Crystal	Symmetry	System	Functional	Remark	Result
conversion of Si(NH<sub>2</sub>)(OSiH<sub>3</sub>)<sub>3</sub> and H<sub>3</sub>PO<sub>4</sub> to Si(NH<sub>2</sub>)(OSiH<sub>3</sub>)<sub>2</sub>(OP(O)(OH)<sub>2</sub>) and SiH<sub>3</sub>(OH) in aqueous medium	-	undissociated molecules at 1 mol/L in pure water, no explicit solvent	ωB97M-V/SMD//B3LYP-D4	checked against only a few measurements	Gibbs energy of reaction at 25 °C -0.4 kJ/mol; electronic energy of reaction -15.1 kJ/mol
adsorbate-free Ir(111)	-	Cl atom (in BCl2; bonded to B) of the adsorbed product of the step BCl3 → BCl2* + Cl*, coverage 0.98 per nm²	RPBE ΔSCF on r2SCAN+rVV10 geometries	its lab check passed, but had no case like this; the product may have lower forms	core-level Cl 2p3/2 binding energy (from the Fermi level, calibrated to one measured line) 198.41 eV
GeO<sub>2</sub> in non-crystalline form	-	reaction Ge-O + H2O → Ge-OH + H-O of one molecule with one Ge-O bond, at one 1.75 Å bond picked as typical, with the attacked Ge bonded to 4 O, and the leaving O to 2 Ge at an angle of 132° to the bond, before the molecule comes	r2SCAN+rVV10	a learned potential made the glass	Bader charge of the attacked Ge 2.50 e; Bader charge of the leaving O -1.26 e
aqueous cleavage of the Si-C bond of Si(OH)3-CH2Cl (a cluster model of a low-k film, as made or after a plasma) by acid hydrolysis with H3O⁺	-	3 further explicit waters, etchant at 1 mol/L, direct path with no adduct	ωB97M-V/SMD//B3LYP-D4	this method missed its lab check; probably too high, as the hydronium must stay beside the bond	electronic energy of the reactant complex relative to the separated reactants -39.8 kJ/mol; electronic energy of the transition state relative to the separated reactants (Si-O forms, Si-C breaks and 2 H transfers) 131.1 kJ/mol; electronic energy of the product complex relative to the separated reactants -123.3 kJ/mol
SrHfO<sub>3</sub> in the perovskite structure with 1 H_i and 1 Hf-site Y per 8 f.u.	-	lowest arrangement found, stress-free, space group P1, pseudocubic axes a ≤ b ≤ c	r2SCAN+rVV10	not checked against measurements; includes local shifts around the defects	mean polar displacement of Hf along a 0.015 Å; mean polar displacement of Hf along b 0.007 Å; mean polar displacement of Hf along c 0.004 Å; ionic polarization from formal charges 1.7 μC/cm²
wurtzite GaN	-	v<sub>N</sub>-H<sub>i</sub>, net spin 0 μB at charge +2 and 1 μB at charge +1	HISS	one charge is never the lowest (negative U); such values missed their lab check	vertical photoionization energy (electron release from charge +1) 2.42 eV; vertical emission energy if radiative (hole capture at charge +1) 1.64 eV
cation-codoped polar orthorhombic ZrO<sub>2</sub> containing Sc (6.25% of cation sites) and Nb (6.25% of cation sites)	-	stress-free, one quasi-random Zr28Sc2Nb2O64 cell, uniform polarization reversal with the polar and spacer layers swapping roles	r2SCAN+rVV10	another path to the same state is lower	volume per cation site (at the transition state) 36.07 Å³; calculated band gap (at the transition state) 4.04 eV
F-covered monoclinic ZrO<sub>2</sub>(-111), 18.0 F atoms/nm²	-	reaction Zr* + 4 F* + 4 H2(g) → Zr vacancy + ZrH4(g) + 4 HF(g) at a top Zr atom (originally bonded to already come out onto the surface, 6.4 Å from its site, and has 6 F), in a rebuilt form of the surface, 1.33 nm² cell	rev-vdW-DF2//r2SCAN+rVV10	r2SCAN+rVV10 missed its lab check on which materials etch; the surface has many rebuilt forms, and lower ones may exist; the surface is metastable, as it has a lower form	overall reaction energy per atom removed 11.57 eV
CaPt<sub>2</sub>	P6<sub>3</sub>/mmc	r2SCAN structure	r2SCAN + spin-orbit coupling	-	mean Fermi velocity 3.46 ×10⁵ m/s
a-In-Zn-O (cation ratio In:Zn = 1:5)	-	O atom (bonded to 4 Zn; 3.03 Å from the defect) at an O vacancy holding one H (charge -1; as H on metal; the missing O was bonded to 1 In and 3 Zn; nearest metals Zn at 1.8 Å, Zn at 2.2 Å, In at 2.3 Å, Zn at 2.5 Å and Zn at 3.1 Å)	HSE06 on r2SCAN geometries	such values missed their lab check; a learned potential made the glass; it may ionize in a larger cell; metals trap two of the electrons, and in HSE06 such forms are almost never as stable as charge +1	quadrupole coupling C_Q of ¹⁷O 2.42 MHz
formation of RhHCl4 from RhCl3 and HCl by gas-phase oxidative addition	-	-	PW6B95-D3(BJ)//ωB97X-D3(BJ)	the same calculation in ωB97M-V missed its lab check on activation energies; a ground state's spin is unsure	activation enthalpy at 298 K (from separated reactants, triplet path) 89.4 kJ/mol
wurtzite GaN containing 33.3 at.% scandium relative to total cations	-	(0001) film at 0% biaxial strain, one quasi-random Ga32Sc16N48 cell, single domain	DFT-r2SCAN	the same calculation in r2SCAN+rVV10 missed its lab check	piezoelectric constant d33,f of a clamped film (along its normal) 6.95 pm/V
clean (010) surface of orthorhombic NiSi (Pnma setting with b < a and b < c)	-	etch step SF6(g) → 2 F (each on 1 Si) + SF4 (on 1 Ni), where the SF4 is held only through its F, with no bond from its S to the surface (SF6 breaking its S-F bond), 1.13 nm² cell	rev-vdW-DF2//r2SCAN+rVV10	not checked against measurements; a structure isn't fully relaxed; the surface is metastable, as it has a lower form	activation barrier (from the adsorbed state) 0.10 eV; transition-state energy (relative to the separated reactants) -0.09 eV; reverse barrier 4.95 eV; overall barrier (largest rise from any state to a later one) 0.10 eV
amorphous SiO2 with 4.1 OH per nm²	-	Cl atom (in ClH2OSi; bonded to Si; accepting an H bond from O) of the adsorbed product of the step O-SiHCl2* + H2O → O-SiHCl(OH)* + HCl (earlier: SiHCl3 binds at O-H and loses Cl as HCl), coverage 0.69 per nm²	PBEsol ΔSCF on r2SCAN+rVV10 geometries	not checked against measurements; one small patch, and a learned potential made the glass; the surface is metastable, as it has a lower form; the product may have lower forms	core-level Cl 2p3/2 binding-energy shift (relative to Cl bonded to Si in gaseous SiHCl3) -0.66 eV
V_O near the a-HfO<sub>2</sub>/a-InGaZnO<sub>4</sub> interface	-	2.8 Å into the amorphous InGaZnO4 from interface 2, at a site bonded to 1 Ga + 2 In + 1 Zn	DFT-HSE06	one site in one model; shallow levels aren't counted; the defect moves or rebonds away from this site; a lower structure may be missing	stable charge across the gap of amorphous InGaZnO4 2 e
isolated bismuth atom on a free-standing hexagonal BN monolayer with a divacancy	-	where it lands, in a periodic sheet of 70 atoms	HSE06+rVV10 on r2SCAN+rVV10 geometries	-	highest filled level relative to the vacuum (on the atom's side) -4.64 eV; lowest empty level relative to the vacuum (on the atom's side) -2.98 eV